Computed values

Compound  Case  Functional  Remark  Ga 1s binding energy shift in the initial-state approximation, relative to the Ga mean in the pristine film [eV]  Initial-state gallium 1s core-electron binding energy minus that of the same atom without the defect [eV]
a-InGaZnO₄ obtained at a quenching rate of 270 K ps⁻¹  Ga atom (bonded to 4 O; 3.83 Å from the defect) at an O vacancy holding two H (charge 0; as two H on metals; the missing O was bonded to 3 Zn; nearest metals Zn at 1.6 Å, Zn at 2.1 Å, Zn at 2.3 Å, Zn at 3.1 Å and In at 3.7 Å)  DFT (r2SCAN)  not checked against measurements; a learned potential made the glass; with the core hole its sign may differ  0.13  -0.09
a-Ga₂O₃  Ga atom (bonded to 4 O; 3.84 Å from the defect) at an O vacancy (charge 0; the missing O was bonded to 3 Ga; nearest metals Ga at 1.5 Å, Ga at 1.7 Å, Ga at 2.0 Å, Ga at 2.8 Å and Ga at 3.1 Å)  DFT (r2SCAN)  not checked against measurements; a learned potential made the glass; with the core hole its sign may differ  0.05  -0.07